First-principles data

Compound & System & Functional & Remark & Result \\
\hline
amorphous indium-zinc oxide (2:1 In:Zn) & metal atom (of those within 4 Å) whose 1s level changes most at interstitial H (charge +1) & HSE06 on r2SCAN geometries & such values missed their lab check, which had only other elements; a learned potential made the glass; some sites include a lasting rearrangement of the glass & mean absolute nuclear quadrupole coupling constant C_Q of indium-115 across 4 sites where that atom is indium 303 MHz; min abs(C_Q) for ¹¹⁵In over 4 sites where that atom is In 220 MHz; ¹¹⁵In quadrupole coupling e²qQ/h (C_Q), largest magnitude among 4 sites occupied by In 354 MHz; standard deviation (1σ) of the magnitude of the ¹¹⁵In quadrupolar coupling constant C_Q over 4 In sites 59 MHz \\
polar orthorhombic (Pca21) ZrO2 with Lu on 3.12% of the cation sites and Nb on 3.12% of the cation sites & stress-free, one quasi-random Zr30LuNbO64 cell & HSE & - & direction-averaged clamped-strain static permittivity 25.2; clamped static relative permittivity along a (long axis) 21.3; b-axis static k value at fixed strain 27.3; static dielectric constant parallel to the polarization axis c at constant strain 27.1 \\
Al(CH$_3$CH(CH$_2$)CH$_3$)F$_2$ fragment on the aluminum/Co-terminated CoAl(110) surface & - & rev-vdW-DF2 & - & d$_{min}$(Al–Co), adsorbate Al to surface Co 2.35 Å; shortest Al-Al bond length at the adsorbate/surface interface 2.88 Å; d$_{min}$(F–Al), adsorbate F to surface Al 1.96 Å; intra-adsorbate Al–C bond length 1.98 Å; r(C–C) within the adsorbate 1.53 Å; intra-adsorbate C–H bond length 1.15 Å \\
e + RhI → Rh+ + I- + e (ion-pair production, gas phase) & - & CCSD(T)//ωB97X-D3(BJ) & not checked against measurements; an atom's spin-orbit lowering may be too small & thermodynamic threshold (T = 0 K) 7.07 eV \\
aqueous deprotonation reaction [Zn(H$_2$PO$_4$)(H$_2$O)$_5$]⁺ → [Zn(HPO$_4$)(H$_2$O)$_5$] + H⁺ & ligand, in any protonation state: phosphate & ωB97M-V/SMD//B3LYP-D4 with no outer waters and a literature proton hydration energy & this method missed its lab check; the method's mean absolute error on like measurements is 4.1 log units & pKa (25 °C) 3.3; standard reaction Gibbs energy at 25 °C 18.9 kJ/mol \\
the reaction MoI4* + H* → MoI3* + HI* on Si-terminated Mo5Si3(110) & - & r2SCAN+rVV10//rev-vdW-DF2 & the same calculation in rev-vdW-DF2 missed its lab check; only an estimate, as no saddle converged & E$_{act}$ vs. separately adsorbed reactants 1.39 eV \\
β-silicon nitride & Au interstitial defect, charge -2, spin 1/2, about Cs symmetry, nucleus: Si with 4 N at 1.69 to 1.75 Å, 3.17 Å from the atom with the most spin, mean of 2 alike & HSE & this charge is never the stable one; the isotropic part lacks core polarization & isotropic part of the ²⁹Si hyperfine tensor -55.5 MHz; anisotropic ²⁹Si hyperfine constant b (A∥ = a + 2b) -2.90 MHz \\
gas-phase reaction MoCp2H2 + NH3 → MoCp2H(NH2) + H2 & - & transition-state theory on CCSD(T)//PBE0-D3(BJ) & not checked against measurements; the barrier from the reactants' complex may be much higher & decadic logarithm of the rate per molecule (s⁻¹) at T = 200 °C with 100 Pa of the co-reactant -26.9; decadic logarithm of the rate per molecule (s⁻¹) at T = 300 °C with 100 Pa of the co-reactant -21.6; decadic logarithm of the rate per molecule (s⁻¹) at T = 400 °C with 100 Pa of the co-reactant -17.8 \\